When Sc<sub>3</sub>ZrRh [C2/m] is calculated with r2SCAN, the elastic constant (C46) is -5.2 GPa.
We ran r2SCAN+rVV10 on K<sub>2</sub>PS<sub>5</sub> [P-1] and found that its elastic constant (C24) is -3.3 GPa, its elastic constant (C25) is -3.0 GPa, its elastic constant (C26) is -1.9 GPa, its elastic constant (C34) is 2.6 GPa, its elastic constant (C35) is -0.9 GPa and its elastic constant (C36) is -1.3 GPa.
When Na2HPO4·H2O [P-1] is calculated with r2SCAN, the elastic constant (C44) is 18.1 GPa, the elastic constant (C55) is 21.5 GPa, the elastic constant (C66) is 25.0 GPa, the elastic constant (C14) is -3.1 GPa, the elastic constant (C15) is 1.0 GPa and the elastic constant (C16) is -6.4 GPa.
When CuAu2AlTe4 [I-42m] is calculated with r2SCAN+rVV10, the elastic constant (C11) is 67.7 GPa, the elastic constant (C12) is 58.0 GPa, the elastic constant (C13) is 57.4 GPa, the elastic constant (C33) is 84.2 GPa, the elastic constant (C44) is 20.9 GPa and the elastic constant (C66) is 19.6 GPa.
We ran r2SCAN+rVV10 on BaLa<sub>4</sub>Te<sub>5</sub> [C2/m] and found that its elastic constant (C11) is 74.2 GPa, its elastic constant (C12) is 53.8 GPa, its elastic constant (C13) is 34.4 GPa, its elastic constant (C22) is 87.1 GPa, its elastic constant (C23) is 20.9 GPa and its elastic constant (C33) is 103 GPa.
When SrYF5 [C2/c] is calculated with r2SCAN, the elastic constant (C46) is 14.6 GPa.
We ran r2SCAN+rVV10 on Sc(ClO<sub>4</sub>)<sub>2</sub>(OH)·H<sub>2</sub>O [P2<sub>1</sub>/c] and found that its elastic constant (C46) is 0.1 GPa.
When MnZnSb [P2<sub>1</sub>/m] is calculated with r2SCAN, the elastic constant (C11) is 93.0 GPa, the elastic constant (C12) is 20.1 GPa, the elastic constant (C13) is 44.8 GPa, the elastic constant (C22) is 103 GPa, the elastic constant (C23) is 36.1 GPa and the elastic constant (C33) is 139 GPa.
We ran r2SCAN on Sc<sub>2</sub>NiCu [Fm-3m] and found that its elastic constant (C11) is 159 GPa, its elastic constant (C12) is 80.2 GPa and its elastic constant (C44) is 45.7 GPa.
We ran r2SCAN on Pd<sub>4</sub>AuB [C2/c] and found that its elastic constant (C44) is 52.3 GPa, its elastic constant (C55) is 57.3 GPa, its elastic constant (C66) is 48.6 GPa, its elastic constant (C15) is 2.9 GPa, its elastic constant (C25) is 6.7 GPa and its elastic constant (C35) is 9.7 GPa.
We ran r2SCAN on Hf<sub>2</sub>MnPt<sub>9</sub> [P4/mmm] and found that its elastic constant (C11) is 335 GPa, its elastic constant (C12) is 191 GPa, its elastic constant (C13) is 193 GPa, its elastic constant (C33) is 333 GPa, its elastic constant (C44) is 127 GPa and its elastic constant (C66) is 121 GPa.
We ran r2SCAN+rVV10 on C2H6Ag2N12 [C2/c] and found that its elastic constant (C11) is 72.0 GPa, its elastic constant (C12) is 16.8 GPa, its elastic constant (C13) is 24.9 GPa, its elastic constant (C22) is 26.5 GPa, its elastic constant (C23) is 17.3 GPa and its elastic constant (C33) is 49.6 GPa.
We ran r2SCAN+rVV10 on CaAl<sub>2</sub>(CO<sub>3</sub>)<sub>2</sub>(OH)<sub>4</sub>·4H<sub>2</sub>O [P-1] and found that its elastic constant (C45) is 1.1 GPa, its elastic constant (C46) is 0.6 GPa and its elastic constant (C56) is -2.1 GPa.
When LaYRu2Zn [Imm2] is calculated with r2SCAN, the elastic constant (C11) is 131 GPa, the elastic constant (C12) is 103 GPa, the elastic constant (C13) is 60.6 GPa, the elastic constant (C22) is 178 GPa, the elastic constant (C23) is 67.7 GPa and the elastic constant (C33) is 150 GPa.
When Y<sub>6</sub>Rh<sub>2</sub>Te<sub>3</sub>S [C2/m] is calculated with r2SCAN+rVV10, the elastic constant (C46) is 11.4 GPa.
We ran r2SCAN+rVV10 on Ba<sub>2</sub>GeAsN [P2<sub>1</sub>/m] and found that its elastic constant (C46) is 4.8 GPa.
We ran r2SCAN on Ca<sub>2</sub>MgCu<sub>2</sub> [C2/c] and found that its elastic constant (C46) is -0.8 GPa.
When LaEr<sub>3</sub>S<sub>6</sub> [P2<sub>1</sub>/m] is calculated with r2SCAN, the elastic constant (C46) is -1.3 GPa.
We ran r2SCAN on Sr2AlZrO6 [Fm-3m] and found that its elastic constant (C11) is 299 GPa, its elastic constant (C12) is 98.0 GPa and its elastic constant (C44) is 82.9 GPa.
When Ca<sub>2</sub>Ni<sub>4</sub>Ge<sub>3</sub>As [P4mm] is calculated with r2SCAN, the elastic constant (C11) is 181 GPa, the elastic constant (C12) is 40.5 GPa, the elastic constant (C13) is 71.6 GPa, the elastic constant (C33) is 149 GPa, the elastic constant (C44) is 48.3 GPa and the elastic constant (C66) is 29.6 GPa.
We ran r2SCAN on PtAu<sub>3</sub>Zn<sub>8</sub> [Fmmm] and found that its elastic constant (C11) is 59.4 GPa, its elastic constant (C12) is 72.5 GPa, its elastic constant (C13) is 85.1 GPa, its elastic constant (C22) is 168 GPa, its elastic constant (C23) is 116 GPa and its elastic constant (C33) is 153 GPa.
We ran r2SCAN on MgHf<sub>4</sub>InN<sub>2</sub> [P-6m2] and found that its elastic constant (C11) is 268 GPa, its elastic constant (C12) is 60.7 GPa, its elastic constant (C13) is 87.6 GPa, its elastic constant (C33) is 213 GPa and its elastic constant (C44) is 84.4 GPa.
We ran r2SCAN+rVV10 on Ca<sub>7</sub>LaN<sub>3</sub> [P3m1] and found that its elastic constant (C11) is 77.9 GPa, its elastic constant (C12) is 31.3 GPa, its elastic constant (C13) is 8.2 GPa, its elastic constant (C33) is 79.2 GPa, its elastic constant (C44) is 2.9 GPa and its elastic constant (C14) is 2.9 GPa.
When In<sub>2</sub>BiSe [I4<sub>1</sub>/amd] is calculated with r2SCAN+rVV10, the elastic constant (C11) is 110 GPa, the elastic constant (C12) is 25.1 GPa, the elastic constant (C13) is 28.3 GPa, the elastic constant (C33) is 118 GPa, the elastic constant (C44) is 15.7 GPa and the elastic constant (C66) is 20.5 GPa.